Computed values

* bilayer of α-In2Se3-type In2Te3 (fourfold side down) on α-In2Se3-type In2Te3 (fourfold side up) sliding from AcBbA BaAcB to AcBbA CbBaC stacking, stacking notation starts at the bottom, capitals mark anions: r2SCAN+rVV10 (remark: not checked against measurements; a change to the β form may be easier than sliding) sliding barrier (out of AcBbA CbBaC stacking) 25.81 meV per unit cell, sliding barrier per area (out of AcBbA CbBaC stacking) 1.594 meV/Å², sliding barrier (out of AcBbA BaAcB stacking) 21.20 meV per unit cell